Computed values

r2SCAN predicts that Y at the La position (3-fold site) in La$_5$Pt$_2$Sn (space group Fmmm, orthorhombic) (on 1 of 20 sublattice sites) has a substitution energy of -0.05 eV.
r2SCAN predicts that Pd at the Co position in Fe$_5$CoPt$_4$ (space group Pmmm, orthorhombic) (on 1 of 4 sublattice sites) has a length of lattice vector a of 2.739 Å, a cell parameter along the b axis of 3.627 Å, a c of 13.67 Å, an average bond length at the dopant site (12 nearest neighbors) of 2.657 Å and a ΔV/V (per-atom volumes) of 0.640 %.
r2SCAN gives a ZrNi$_2$Si$_2$(100) slab (space group I4/mmm, tetragonal) (11.2 Å thick) a mean distance to the closest neighbouring atom of 2.347 Å, a z$_{max}$ − z$_{min}$ of the slab's atomic positions of 9.753 Å and a smallest interatomic separation of 2.209 Å.
PBEsol predicts that the (101) surface of AcZnAsO (space group P4/nmm) (3.8 Å film) has a calculated E$_g$ (direct) of 1.407 eV.
PET-OMAD-S (machine-learned potential) gives TaTi3V6W2 (space group R3m) a bulk modulus B$_0$ of 165 GPa.
PBEsol gives Hf$_6$RhSn$_2$ (space group P-62m, hexagonal) a density of electronic states g(E) within roughly 0.4 eV on either side of the Fermi level of 0.816 states/eV per atom.
PET-OMat-S (machine-learned potential) gives W at the Cr position in CrTi$_2$MoN$_4$ (space group P3m1, trigonal) (on 1 of 4 sublattice sites) a substitution energy of -0.19 eV.
HSE06 predicts that a Sc$_2$Au$_4$ZnGa(11-20) slab (space group R-3m, rhombohedral) (4.6 Å thick) has an E$_{vac}$ − E$_F$ of 4.09 eV.